compound, case, functional, remark, result
W(110) (clean surface), "reaction Hf(NEtMe)4 → Hf(NEtMe)3* + NEtMe* (Hf(NEtMe)4 = tetrakis(ethylmethylamido)hafnium) at a full inhibitor layer of acetylacetone (enol) (bound by Hacac → C5H7O2* + ½ H2; 2.7 per nm²), 1.48 nm² cell, gas at 10 Pa", transition-state theory on optB88-vdW//r2SCAN+rVV10, "not checked against measurements; from a constrained structure, not a true saddle; with estimated vibrations", "log10 of the surface reaction rate constant relative to the adsorbed state, k in s⁻¹, T = 250 °C -50.9"
amorphous HfO2 with 6.7 OH/nm², "reaction O-H* + HfCp2Me2 → O-Hf(C5H5)2Me* + CH4 (HfCp2Me2 = bis(cyclopentadienyl)dimethylhafnium) at a full inhibitor layer of butanethiol (bound by BuSH + OH* → C4H9S* + H2O; 3.3 per nm²), 1.19 nm² cell, gas at 10 Pa", transition-state theory on rev-vdW-DF2//r2SCAN+rVV10, "not checked against measurements; a spectator ligand has slipped on or left its metal; a surface atom is drawn up, over an unknown barrier; an unconfirmed saddle; one patch of a glass that a learned potential made; with estimated vibrations", "log10 of the surface reaction rate constant relative to the adsorbed state, k in s⁻¹, T = 250 °C -9.8"
pristine TiN(100), "reaction [C4H9S]* + Ru(chd)(CO)3 → [C4H9S]Ru(chd)(CO)2* + CO (Ru(chd)(CO)3 = tricarbonyl(1,3-cyclohexadiene)ruthenium) at a full inhibitor layer of butanethiol (bound by BuSH → C4H9S* + ½ H2; 5.6 per nm²), less one molecule per cell,, 1.78 nm² cell, gas at 10 Pa", transition-state theory on optB88-vdW//r2SCAN+rVV10, not checked against measurements; a higher saddle may lie on the way; an unconfirmed saddle; the reference layer relaxed to a lower form; with estimated vibrations, "log10 of the surface reaction rate constant relative to the adsorbed state, k in s⁻¹, T = 250 °C -14.1"
amorphous SiO2 with 4.1 OH/nm², "reaction Ru(PhEt)(Et-chd) → Ru(PhEt)* + Et-chd (Ru(PhEt)(Et-chd) = (1-ethyl-1,4-cyclohexadiene)(ethylbenzene)ruthenium) at a full inhibitor layer of butylphosphonic acid (bound by BuPO3H2 + OH* → PC4H10O3* + H2O; 3.4 per nm²), 1.45 nm² cell, gas at 10 Pa", transition-state theory on rev-vdW-DF2//r2SCAN+rVV10, "not checked against measurements; from a constrained structure, not a true saddle; one patch of a glass that a learned potential made; the constraint may raise the top; the slab has a lower form; the true top may be higher; with estimated vibrations", "log10 of the surface reaction rate constant relative to the adsorbed state, k in s⁻¹, T = 250 °C -30.5"
hydroxylated monoclinic ZrO2(-111) with 4.5 bridging OH nm⁻², "reaction [C4H8O]H* + HfCl4 → [C4H8O]HfCl3* + HCl at a full inhibitor layer of butanal (bound by butanal + H* → C4H9O*; 3.0 per nm²), less one molecule per cell,, 1.33 nm² cell, gas at 10 Pa", transition-state theory on rev-vdW-DF2//r2SCAN+rVV10, not checked against measurements; an unconfirmed saddle; with estimated vibrations, "log10 of the surface reaction rate constant relative to the adsorbed state, k in s⁻¹, T = 250 °C -8.4"
amorphous TiO2 with 4.1 OH/nm², "reaction O-H* + MoCl5 → O-MoCl4* + HCl at a full inhibitor layer of aniline (bound by aniline + OH* → C6H6N* + H2O; 2.7 per nm²), less one molecule per cell,, 1.46 nm² cell, gas at 10 Pa", transition-state theory on optB88-vdW//r2SCAN+rVV10, "not checked against measurements; from a constrained structure, not a true saddle; its electronic state is in doubt; one patch of a glass that a learned potential made; the products lie above the transition state; with estimated vibrations", "log10 of the surface reaction rate constant relative to the adsorbed state, k in s⁻¹, T = 400 °C 7.5"
amorphous Al2O3 with 7.2 OH/nm², "reaction MoCl5 → MoCl4* + Cl* at a full inhibitor layer of aniline (bound by aniline + OH* → C6H6N* + H2O; 4.5 per nm²), 1.11 nm² cell, gas at 10 Pa", transition-state theory on HSE06-D3(BJ)//r2SCAN+rVV10, "not checked against measurements; a structure isn't fully relaxed; from a constrained structure, not a true saddle; its electronic state is in doubt; one patch of a glass that a learned potential made; the slab has a lower form; with estimated vibrations", "log10 of the surface reaction rate constant relative to the adsorbed state, k in s⁻¹, T = 400 °C -13.8"
bare Cu(111), "reaction HfCp(NMe2)3 → C11H22HfN3* + H* (by C-H scission; HfCp(NMe2)3 = (cyclopentadienyl)tris(dimethylamido)hafnium) at a full inhibitor layer of aniline (bound by aniline → C6H6N* + ½ H2; 5.4 per nm²), 1.48 nm² cell, gas at 10 Pa", transition-state theory on rev-vdW-DF2//r2SCAN+rVV10, "not checked against measurements; a surface atom is drawn up, over an unknown barrier; from a constrained structure, not a true saddle; with estimated vibrations", "log10 of the surface reaction rate constant relative to the adsorbed state, k in s⁻¹, T = 250 °C -15.6"
amorphous Si3N4 with surface densities of 4.3 NH2 and 4.3 NH per nm², "reaction [C4H10N]H* + Hf(NMe2)4 → [C4H10N]Hf(NMe2)3* + HNMe2 (Hf(NMe2)4 = tetrakis(dimethylamido)hafnium) at a full inhibitor layer of butylamine (bound by BuNH2 → C4H11N*; 1.7 per nm²), 1.16 nm² cell, gas at 10 Pa", transition-state theory on HSE06-D3(BJ)//r2SCAN+rVV10, not checked against measurements; an unconfirmed saddle; its edge-sharing tetrahedra may be unusually reactive; one patch of a glass that a learned potential made; other bonds change too; the slab has a lower form; with estimated vibrations, "log10 of the surface reaction rate constant relative to the adsorbed state, k in s⁻¹, T = 250 °C 4.9"
amorphous Ta2O5 with 4.7 OH/nm², "reaction O-[C3H9Si]* + HfCl4 → O-HfCl3* + [C3H9Si]Cl at a full inhibitor layer of (dimethylamino)trimethylsilane (bound by SiMe3(NMe2) + H* → SiC3H9* + C2H7N; 3.9 per nm²), less one molecule per cell,, 1.27 nm² cell, gas at 10 Pa", transition-state theory on rev-vdW-DF2//r2SCAN+rVV10, not checked against measurements; one patch of a glass that a learned potential made; the slab has a lower form; with estimated vibrations, "log10 of the surface reaction rate constant relative to the adsorbed state, k in s⁻¹, T = 250 °C -6.3"
bare Ru(0001), "reaction [C2H3O2]* + Ru(dmpd)2 → dmpd* + [C2H3O2]Ru(dmpd)* (Ru(dmpd)2 = bis(2,4-dimethylpentadienyl)ruthenium) at a full inhibitor layer of acetic acid (bound by AcOH → C2H3O2* + ½ H2; 7.6 per nm²), less one molecule per cell,, 1.57 nm² cell, gas at 10 Pa", transition-state theory on optB88-vdW//r2SCAN+rVV10, "not checked against measurements; from a constrained structure, not a true saddle; with estimated vibrations", "log10 of the surface reaction rate constant relative to the adsorbed state, k in s⁻¹, T = 250 °C -37.4"
amorphous InGaZnO4 with 6.9 OH/nm², "reaction HfCl4 → HfCl3* + Cl* at a full inhibitor layer of (dimethylamino)trimethylsilane (bound by SiMe3(NMe2) + H* → SiC3H9* + C2H7N; 3.4 per nm²), 1.16 nm² cell, gas at 10 Pa", transition-state theory on optB88-vdW//r2SCAN+rVV10, "not checked against measurements; from a constrained structure, not a true saddle; one patch of a glass that a learned potential made; the slab has a lower form; with estimated vibrations", "log10 of the surface reaction rate constant relative to the adsorbed state, k in s⁻¹, T = 250 °C -3.3"
"native cobalt oxide, modelled as wurtzite CoO(0001) with 5.7 bridging OH/nm²", "reaction [C4H9S]* + Hf(NMe2)4 → NMe2* + [C4H9S]Hf(NMe2)3 (Hf(NMe2)4 = tetrakis(dimethylamido)hafnium) at a full inhibitor layer of butanethiol (bound by BuSH + OH* → C4H9S* + H2O; 5.7 per nm²), less one molecule per cell,, 1.40 nm² cell, gas at 10 Pa", transition-state theory on HSE06-D3(BJ)//r2SCAN+rVV10, "not checked against measurements; from a constrained structure, not a true saddle; with estimated vibrations", "log10 of the surface reaction rate constant relative to the adsorbed state, k in s⁻¹, T = 250 °C -40.3"
Mo(110) (clean surface), "reaction Mo(NtBu)2(NMe2)2 → Mo(NtBu)(NMe2)2* + NtBu* (Mo(NtBu)2(NMe2)2 = bis(tert-butylimido)bis(dimethylamido)molybdenum) at a full inhibitor layer of acetylacetone (enol) (bound by Hacac → C5H7O2* + ½ H2; 3.3 per nm²), 1.54 nm² cell, gas at 10 Pa", transition-state theory on optB88-vdW//r2SCAN+rVV10, "not checked against measurements; from a constrained structure, not a true saddle; its electronic state is in doubt; the inhibitors move aside, over an unknown barrier; with estimated vibrations", "log10 of the surface reaction rate constant relative to the adsorbed state, k in s⁻¹, T = 250 °C -52.6"
clean (001) surface of C54-type TiSi2, "reaction Hf(NMe2)4 → Hf(NMe2)3* + NMe2* (Hf(NMe2)4 = tetrakis(dimethylamido)hafnium) at a full inhibitor layer of aniline (bound by aniline → C6H6N* + H*; 4.5 per nm²), less one molecule per cell,, 1.57 nm² cell, gas at 10 Pa", transition-state theory on optB88-vdW//r2SCAN+rVV10, not checked against measurements; other bonds change too; the slab has a lower form; with estimated vibrations, "log10 of the surface reaction rate constant relative to the adsorbed state, k in s⁻¹, T = 250 °C -9.1"
"W native oxide, modeled as a-WO3 with 4.1 OH/nm²", "reaction MoCl5 → MoCl4* + Cl* at a full inhibitor layer of butylphosphonic acid (bound by BuPO3H2 + OH* → PC4H10O3* + H2O; 1.4 per nm²), less one molecule per cell,, 1.46 nm² cell, gas at 10 Pa", transition-state theory on optB88-vdW//r2SCAN+rVV10, not checked against measurements; an unconfirmed saddle; one patch of a glass that a learned potential made; with estimated vibrations, "log10 of the surface reaction rate constant relative to the adsorbed state, k in s⁻¹, T = 400 °C 12.6"